Within DFT (PBE), CdHg4SSe4 [Imm2] is found to have an energy of formation of -0.28 eV per atom.
YFe2 [Fd-3m] was studied in RPBE, where its density of states within about 0.2 eV of the Fermi level equals 0.973 states/eV per atom, its spin polarisation near the Fermi level equals -2.63 % and its largest spin moment on one atom equals 1.799 μB. Measurements on YFe2 (Fd-3m) find an ordered moment of 1.77 μB (cubic, for Fe, from net magnetization and neutron Y moment).